DFT results

Compound & Space group & System & Method & Remark & Result \\
\hline
reaction B(SiH$_{3}$)Cl$_{2}$(g) → B(SiH$_{3}$)Cl(g) + Cl(g) & - & - & CCSD(T)//ωB97X-D3(BJ) & not checked against measurements & bond dissociation energy (BDE) at 0 K 5.03 eV \\
elementary step CHCO* + * → CHC* + O* on Mo(321) & - & - & rev-vdW-DF2 & - & C-O bond length in the transition state (breaking bond) 1.70 Å; modulus of the imaginary harmonic frequency of the transition structure on a rigid slab 490 cm^-1; net Bader charge of the adsorbate at the transition state -1.85 e; zero-point energy contribution to the forward activation barrier -0.06 eV \\
amorphous In-Zn oxide (In:Zn = 1:2) & - & O atom (bonded to 3 Zn; 3.77 Å from the defect) at interstitial H (charge -1; as a hydroxyl; nearest metals Zn at 2.5 Å, Zn at 2.5 Å, In at 2.5 Å, Zn at 2.6 Å and Zn at 2.8 Å) & r2SCAN meta-GGA & such values missed their lab check; a learned potential made the glass; metals trap two of the electrons, and in HSE06 such forms are almost never as stable as charge +1; the sign means little, as η is near 1 & ¹⁷O quadrupolar coupling constant C_Q 3.04 MHz; electric-field-gradient (EFG) asymmetry η 0.91 \\
amorphous InGaZnO4 & - & 15 O atoms (those within 4 Å of the defect) at an O vacancy holding two H (charge 0; as two H on metals; the missing O was bonded to 3 In and 1 Zn; nearest metals In at 1.8 Å, Zn at 2.0 Å, In at 2.2 Å, In at 2.6 Å and Ga at 3.5 Å) & r2SCAN meta-GGA & not checked against measurements; a learned potential made the glass; includes a lasting rearrangement of the glass & mean initial-state ΔE$_{B}$(O 1s) relative to the same atoms with no defect -0.08 eV \\
monoclinic HfO2 & P21/c & S on O's site next to interstitial F, charge -1, on the O site with 3 Hf at 2.04 to 2.14 Å & r2SCAN meta-GGA & such values missed their lab check, which had only other elements; the frozen core may make Hf's shifts 10 to 20% too large & initial-state chemical shift of the hafnium 4f binding energy for one atom 2.0 Å from the centre of the defect, referenced to the perfect lattice -0.34 eV; initial-state chemical shift of the hafnium 4f binding energy for one atom 2.1 Å from the centre of the defect, referenced to the perfect lattice 0.18 eV; initial-state chemical shift of the hafnium 4f binding energy for one atom 2.5 Å from the centre of the defect, referenced to the perfect lattice -0.18 eV; initial-state chemical shift of the hafnium 4f binding energy for one atom 3.6 Å from the centre of the defect, referenced to the perfect lattice 0.13 eV; initial-state chemical shift of the hafnium 4f binding energy for one atom 3.7 Å from the centre of the defect, referenced to the perfect lattice -0.12 eV \\
amorphous SiO2 with 4.1 OH per nm² & - & band of the O-H stretch of hydrogen-bonded OH bonded to Si (the lower in wavenumber of 2 such; one mode per cell) at the reacting site before the step O-H* + Hf(NEtMe)4 → O-Hf(NEtMe)3* + HNEtMe, 1.5 nm² cell & DFT (PBEsol) & not checked against measurements; one small patch, and a learned potential made the glass; rough, from few k-points & total in-plane IR intensity per cell (both components added) 2600 km/mol \\
isolated system of one neutral cesium atom and one neutral thallium atom & - & lowest unrestricted SCF solution located & scalar-relativistic Hartree-Fock & unlike r2SCAN's & net number of unpaired electrons at 0.6 Å 2; net number of unpaired electrons at 0.7 Å 6 \\
an adlayer of Me-amd on Cu(111) & - & 0.9 nm² cell, Me-amd: N,N'-dimethylacetamidinate & rev-vdW-DF2 & - & electron work function at a surface coverage of 4.4 nm⁻² 2.53 eV; q$_{Bader}$ per adsorbate (average, 4.4 nm⁻²) -0.53 e \\
Co & P6$_{3}$/mmc, no. 194 & Si randomly substituted for Co, c = 12.0/100 per lattice site, FM starting guess & DFT (PBEsol) & - & approximate Co share of the projected DOS at the Fermi level 99 %; approximate Si share of the projected DOS at the Fermi level 1 % \\
N_O in amorphous In-Zn oxide (In:Zn = 1:1) & - & oxygen position formerly bound to one zinc (1.96 Å) and two indium atoms (2.02, 2.14 Å) & HISS & a learned potential made the glass; not checked against measurements, and a related check on crystals missed; one site in one model & (+/-) transition level below the conduction band 0.68 eV; (+/-) transition level above the valence band 2.29 eV \\
hydroxylated m-ZrO$_{2}$(-111) with 4.5 bridging OH/nm² & - & reaction O-H* + Ru(PhEt)(Et-chd) → O-Ru(Et-chd)(PhEt·H)* (Ru(PhEt)(Et-chd) = (1-ethyl-1,4-cyclohexadiene)(ethylbenzene)ruthenium), surface cell area 1.33 nm² & optB88-vdW//r2SCAN+rVV10 & not checked against measurements & ΔE, separated reactants → adsorbed products -0.17 eV \\
amorphous Ta$_{2}$O$_{5}$ with 4.7×10¹⁴ OH/cm² & - & reaction [C4H9S]* + Ru(tmm)(CO)3 → [C4H9S]Ru(tmm)(CO)2* + CO (Ru(tmm)(CO)3 = tricarbonyl(trimethylenemethane)ruthenium) at a full inhibitor layer of butanethiol (bound by BuSH + OH* → C4H9S* + H2O; 3.1 per nm²), less one molecule per cell,, 1.27 nm² supercell, gas pressure 10 Pa & transition-state theory on HSE06-D3(BJ)//r2SCAN+rVV10 & not checked against measurements; an unconfirmed saddle; one patch of a glass that a learned potential made; the slab has a lower form; with estimated vibrations & common logarithm of the forward reaction rate coefficient (per second, from the adsorbed state) at 250 °C -8.0 \\